Simulation summary

The reaction O-SiH(NMe2)2* + H2O → O-Si(NMe2)2(OH)* + H2 (co-reactant's ligand exchange; following O-H* + SiH(NMe2)3 → O-SiH(NMe2)2* + HNMe2; the grafted Si is bonded to one O of the surface) on α-cristobalite SiO2(101) with 4.9 single silanols per nm² (1.63 nm² cell) was studied in transition-state theory on RPBE//r2SCAN+rVV10 (remark: r2SCAN+rVV10 missed its lab check on barriers; a higher saddle may lie on the way), where its log10(k_f/s⁻¹) at 300 °C starting from the adsorbed pre-reaction complex equals -3.2 and its log10(k_f/s⁻¹) at 400 °C starting from the adsorbed pre-reaction complex equals -0.9. The etch step (*N)2(*NH)Ge(NH2) + HCl(g) → (*N)2(*NH)GeCl + NH3(g) (HCl replacing NH2; Ge in place of the reacting Si atom) on (0001) face of beta-Si₃N₄ carrying 6.0 NH₂ and 6.0 NH groups per square nanometer (simulation box with 1.50 nm² in-plane area) was studied in transition-state theory on HSE06-D3(BJ)//r2SCAN+rVV10 with a ωB97M-V cluster correction (remark: r2SCAN+rVV10 missed its lab check on barriers; a higher saddle may lie on the way; a proton is already shared or passed in the adsorbed state; the saddle covers only a later part of the step), where its log₁₀[k(25 °C)/s⁻¹] for reaction from the adsorbed complex equals -9.7, its log₁₀[k(250 °C)/s⁻¹] for reaction from the adsorbed complex equals 0.1 and its log₁₀[k(600 °C)/s⁻¹] for reaction from the adsorbed complex equals 5.3. The reaction O-H* + HfCl4 → O-HfCl3* + HCl (first ligand exchange) on Si(111), with one OH on each top Si atom (slab model with a 1.15 nm² lateral cell) was studied in transition-state theory on HSE06-D3(BJ)//r2SCAN+rVV10 (remark: r2SCAN+rVV10 missed its lab check on barriers), where its lg(k/s⁻¹), adsorbed state → TS, at 100 °C equals 8.9, its lg(k/s⁻¹), adsorbed state → TS, at 200 °C equals 9.6, its lg(k/s⁻¹), adsorbed state → TS, at 300 °C equals 10.0 and its lg(k/s⁻¹), adsorbed state → TS, at 400 °C equals 10.3. Within transition-state theory on RPBE//r2SCAN+rVV10, the etch step (*Ge)2GeF2 + HF(g) + NH3(g) → (*Ge)GeF3 + *GeH + NH3(g) (HF breaking the Ge-Ge back bond, with NH3 as the proton's relay; once the site has reacted with 1 HF) on Ge(100)-(2×1):H with one H per dimer atom (simulation box with 1.28 nm² in-plane area) (remark: r2SCAN+rVV10 missed its lab check on barriers) is found to have a log₁₀[k(25 °C)/s⁻¹] for reaction from the adsorbed complex of -9.9 and a log₁₀[k(250 °C)/s⁻¹] for reaction from the adsorbed complex of -0.4. Within transition-state theory on HSE06-D3(BJ)//r2SCAN+rVV10, the reaction CH3* + H* → CH4(g) (recombinative desorption) at facing atoms of two dimer rows (Si-CH3 and Ge-H) on otherwise clean Si(001)-2×1 (2.36 nm² cell) (remark: r2SCAN+rVV10 missed its lab check on barriers; a bare dimer is flat rather than buckled in some state; a spin crossing wasn't calculated) is found to have a lg(k/s⁻¹) for passage through the transition state at 400 °C of -6.5, a lg(k/s⁻¹) for passage through the transition state at 600 °C of -2.0, a lg(k/s⁻¹) for passage through the transition state at 800 °C of 0.9 and a lg(k/s⁻¹) for passage through the transition state at 1000 °C of 2.9.